Calculated properties

ZrSn2SSe5 [P3m1] by r2SCAN+rVV10 => hole mass (harmonic mean over directions) 0.905 m_e
B2SbAs [Cm] by r2SCAN => mean electron effective mass 0.29 electron masses
Sr2SnO4 (distrontium stannate) [P2_1/c], uniaxial [010] strain of +1.6% by PBEsol => energy relative to the unstrained cell 1.426 meV/atom, uniaxial stress, positive in tension 1.884 GPa
Zn2ScPN4 [I-4], at the lattice parameters of Zn2GaPN4 by PBEsol => bulk modulus 229 GPa
HgSe (mercuric selenide) [P3_221], uniaxial [1-100] strain of +2.4% by HSE06 (remark: doubtful: two programs disagree under PBEsol) => hole mass (harmonic mean over directions) 1.130 m_e [measured: unstrained HgSe (zinc blende, F-43m): hole mass = 0.78 m_e (single value)]
Bi2S2Te [I4/mmm] by AM05 => density of states within about 0.2 eV of the Fermi level 0.392 states/eV per atom
Al3PAs2 [P-3m1] by RPA@r2SCAN => formation energy -0.35 eV per atom
C6FI2N3O6 [C2], at 1 GPa by HSE06+D3 => calculated smallest direct gap 2.987 eV
Mn3Fe2Pt [P3m1] by r2SCAN (remark: not the ground state) => density 9.134 g/cm³, mean distance to the nearest neighbour 2.668 Å, lattice constant a 2.743 Å, lattice constant c 13.16 Å, mean distance from the Pt site to its 12 nearest neighbours 2.722 Å
Sn2TaZrO6 [R3m] by WC => density of states within about 0.2 eV of the Fermi level 0.496 states/eV per atom
CsGeSbI6 [P312] by r2SCAN+D3(BJ) (remark: doubtful: it includes the strain energy of another functional's geometry) => formation energy -0.89 eV per atom
Hf5RhIr4 [P4/mmm], on the lattice of Hf5RhCo4 by PBEsol+DMFT => largest lasting moment of a d shell in the paramagnet 0.091 μB, largest instantaneous moment of a d shell 1.206 μB, mass enhancement of the quasiparticles 1.012
SbOBr (antimonyl bromide) [P4/nmm], under biaxial strain of +1.5% in the (001) plane by HSE06+D3 => calculated smallest direct gap 2.877 eV, hole mass (harmonic mean over directions) 0.733 m_e, energy relative to the unstrained cell 4.660 meV/atom, mean in-plane stress, positive in tension 2.471 GPa
La4GePTe2 [Imma], Imma-ordered, unlike-pair fraction 62% by SOGGA => density of states within about 0.4 eV of the Fermi level 0.403 states/eV per atom
In2CoAu3Sn3 [P3m1] by vdW-DF2 (remark: not the ground state) => density of states within about 0.2 eV of the Fermi level 0.648 states/eV per atom, spin polarisation near the Fermi level -47.41 %, largest spin moment on one atom 1.601 μB
HfMo2VO8 [C222] by SCAN (remark: not the ground state; doubtful: it includes the strain energy of another functional's geometry) => formation energy -2.58 eV per atom
Mg3Pd4Cd2 [P-3m1] by LDA (remark: doubtful: it includes the strain energy of another functional's geometry) => formation energy -0.55 eV per atom
Sr3Mg4La [P4/mmm] by PET-OMat-S (machine-learned potential) => lowest optical phonon at the zone centre (negative if imaginary) 46.94 cm⁻¹
Cr7Al [I4/mmm] by SevenNet-0 (machine-learned potential) => bulk modulus 170 GPa
MoRu8 [I4/mmm] by rev-vdW-DF2 (remark: doubtful: it includes the strain energy of another functional's geometry) => formation energy 0.09 eV per atom
IrCo5Ni [Cmmm] by HSE06 (remark: doubtful: it includes the strain energy of another functional's geometry) => energy relative to the I4mm order -24.99 meV/atom
C6H4FN3 [Fdd2] by DD-r2SCANH+SOC => calculated smallest direct gap 5.804 eV
FeMn2PtNi4 [Pmmm] by PET-OMat-S (machine-learned potential) (remark: not the ground state) => lowest optical phonon at the zone centre (negative if imaginary) 115.9 cm⁻¹
Ta4Rh [I4/m] by PBEsol => density of states within about 0.2 eV of the Fermi level 0.674 states/eV per atom